DFT results

In experiments on HfSiO4 (hafnon (zircon structure), I41/amd), the formation enthalpy is -2050.6 kJ/mol (298 K, drop solution calorimetry). cubic HfSiO₄ (F4̄3m) was studied in DFT-PBE, where its energy of formation equals -3.09 eV/atom.
When SrO2 (I4/mmm) is measured, the formation enthalpy is -641.42 kJ/mol (298 K). tetragonal SrO₂ (I4/mmm) was studied in DFT-PBEsol, where its energy of formation equals -1.98 eV/atom.
Within DFT-PBE, Pd2AgSn (Fm-3m) (remark: doubtful: it includes the strain energy of another functional's geometry) is found to have an energy of formation of -0.35 eV/atom.
Within DFT (r2SCAN), orthorhombic TiGeSi (F222) is found to have an energy of formation of -0.44 eV/atom.
Within DFT-PBEsol, orthorhombic TiHfN (Cmmm) (1/1 SL) (remark: doubtful: it includes the strain energy of another functional's geometry) is found to have an energy of formation of -1.43 eV/atom.
Within PET-MAD-S 1.6 (machine-learned potential), tetragonal Mg₄SiGe (P4/mmm) (1/1 SL) is found to have an energy of formation of -0.28 eV/atom.
Within PBE+D3(BJ), a sheet of TiSeTe is found to have an energy of formation of -0.79 eV/atom.
When NiSi2 (Fm-3m) is measured, the formation enthalpy is -20.7 kcal/mol (CaF2 type). CaF2-type NiSi₂ was studied in DFT-PBEsol, where its energy of formation equals -0.45 eV/atom.
monoclinic Mo₂NbTaS₈ (Pm) (2/2 SL) was studied in DFT (r2SCAN) (remark: doubtful: it includes the strain energy of another functional's geometry), where its energy of formation equals -1.07 eV/atom.
tetragonal Sn₂Pb₂TeSSe₂ (P4/mmm) (3/3 SL) was studied in rev-vdW-DF2, where its energy of formation equals -0.51 eV/atom.
monoclinic ZrSiN₂O (Cc) was studied in DFT-PBEsol, where its energy of formation equals -1.89 eV/atom.
TaHfVC2 (R3m) was studied in DFT-PBE, where its energy of formation equals -0.58 eV/atom.